Calculated properties

crystal, space group, theory, result
Li5Zn2Si2, P-3m1, r2SCAN+rVV10, mean atomic volume 13.6 Å3/atom
Ge4Se3I2, P-3m1, r2SCAN+D4, ρ_calc 5.43 g/cm^3; signed distance to the hull of all other phases (positive above) 71 meV per atom